Task: estimate the r2SCAN result for monoclinic SrCa2YS4 (space group No. 10).
Answer: average Bader volume of Sr 17.7 Å³, average Bader volume of Ca 13.5 Å³, average Bader volume of Y 15.8 Å³ and average Bader volume of S 31.7 Å³

Task: estimate the r2SCAN+rVV10 result for rhombohedral CsLi2ScI6 (space group No. 148).
Answer: m_e* in the ab plane 3.6 m0

Q: What does r2SCAN give for orthorhombic Nb14RhSn (space group No. 65)?
A: The 400–700 nm absorption cross section per volume of a sphere in water in the small-particle limit is 13 μm²/μm³ and the 700–1350 nm absorption cross section per volume of a sphere in water in the small-particle limit is 3.3 μm²/μm³.

Task: estimate the r2SCAN+U result for rhombohedral Na2LiVCl6 (space group No. 146).
Answer: magnetic moment at the V site 1.76 μB

Task: estimate the r2SCAN+rVV10 result for Cs3Na3PbBr8 (space group R-3m).
Answer: nearest-neighbour bond length d(Na–Br) 3.00 Å, nearest-neighbour bond length d(Pb–Br) 3.04 Å and nearest-neighbour bond length d(Cs–Br) 3.55 Å

Q: What does r2SCAN+rVV10 give for triclinic C13H12Cl3N3Zn (space group No. 2)?
A: The CBM effective mass is 15.00 m0.

Task: estimate the r2SCAN+rVV10 result for rhombohedral Tl2ScInI6 (space group No. 146).
Answer: nearest-neighbour bond length d(Sc–I) 2.88 Å, nearest-neighbour bond length d(In–I) 3.31 Å and nearest-neighbour bond length d(Tl–I) 3.47 Å

Task: estimate the r2SCAN+U result for monoclinic Sr2MnHfO6 (space group No. 12).
Answer: CBM effective mass 0.69 m0